First-principles data

Q: What does transition-state theory on optB88-vdW//r2SCAN+rVV10 give for MoF6 adsorbed on a full inhibitor layer of butylphosphonic acid (bound by BuPO3H2 + OH* → PC4H10O3* + H2O; 3.4 per nm²) on non-crystalline SiO₂ with 4.1 surface OH groups per square nanometer (cell footprint 1.45 nm², gas pressure set to 10 Pa) (remark: not checked against measurements; one patch of a glass that a learned potential made; the slab has a lower form; with estimated vibrations)?
A: The lg θeq for molecular adsorption at 400 °C, with no reactions considered is -6.6.